Computed values

Q: What does r2SCAN give for Sc3VC4 (Immm)?
A: The mean Bader atomic volume of scandium is 9.8 Å3, the mean Bader atomic volume of vanadium is 12.1 Å3 and the mean Bader atomic volume of carbon is 12.9 Å3.

Q: What does r2SCAN+rVV10 give for K₃AsSe₃ (P2₁3, no. 198)?
A: The mean Bader atomic volume of potassium is 22.3 Å3, the mean Bader atomic volume of arsenic is 28.0 Å3 and the mean Bader atomic volume of selenium is 42.9 Å3.

Q: What does r2SCAN give for MoCr2 (Fd-3m)?
A: The mean Bader atomic volume of molybdenum is 15.8 Å3 and the mean Bader atomic volume of chromium is 11.5 Å3.

Task: estimate the r2SCAN+rVV10 result for ZrGeTe₃Se (Cmc2₁, no. 36).
Answer: mean Bader atomic volume of zirconium 14.5 Å3, mean Bader atomic volume of germanium 18.8 Å3, mean Bader atomic volume of tellurium 35.2 Å3 and mean Bader atomic volume of selenium 30.1 Å3

Task: estimate the r2SCAN result for Hf₄MoS (C2/m, no. 12).
Answer: mean Bader atomic volume of hafnium 18.5 Å3, mean Bader atomic volume of molybdenum 25.5 Å3 and mean Bader atomic volume of sulfur 20.3 Å3

Q: What does r2SCAN give for MgAg₃Au (Cmcm, no. 63)?
A: The mean Bader atomic volume of magnesium is 5.9 Å3, the mean Bader atomic volume of silver is 18.7 Å3 and the mean Bader atomic volume of gold is 24.5 Å3.

Q: What does r2SCAN give for Mn₅Si₂ (P4₁2₁2, no. 92)?
A: The mean Bader atomic volume of manganese is 11.7 Å3 and the mean Bader atomic volume of silicon is 15.5 Å3.

Task: estimate the r2SCAN result for PbGaTeO6 (P-31c).
Answer: mean Bader atomic volume of lead 17.8 Å3, mean Bader atomic volume of gallium 7.0 Å3, mean Bader atomic volume of tellurium 8.6 Å3 and mean Bader atomic volume of oxygen 13.6 Å3

Q: What does r2SCAN give for La₂TiIr₄Ga₃ (P-4m2, no. 115)?
A: The mean Bader atomic volume of lanthanum is 20.7 Å3, the mean Bader atomic volume of titanium is 11.1 Å3, the mean Bader atomic volume of iridium is 24.3 Å3 and the mean Bader atomic volume of gallium is 13.8 Å3.

Q: What does r2SCAN give for MoRh5 (Cmmm)?
A: The mean Bader atomic volume of molybdenum is 12.2 Å3 and the mean Bader atomic volume of rhodium is 14.3 Å3.

Task: estimate the r2SCAN+rVV10 result for K2Cu5Te5 (Cmcm).
Answer: mean Bader atomic volume of potassium 21.9 Å3, mean Bader atomic volume of copper 14.3 Å3 and mean Bader atomic volume of tellurium 37.2 Å3

Q: What does r2SCAN+U give for CrSnVO₆ (P4₂nm, no. 102)?
A: The mean Bader atomic volume of chromium is 7.6 Å3, the mean Bader atomic volume of tin is 9.7 Å3, the mean Bader atomic volume of vanadium is 6.2 Å3 and the mean Bader atomic volume of oxygen is 11.9 Å3.